Simulation summary

Zr3Ti in Imm2 was studied in WC (remark: doubtful: it includes the strain energy of another functional's geometry), where its alloy formation energy referenced to the P63/mmc phases of zirconium and titanium equals 42.82 meV atom⁻¹.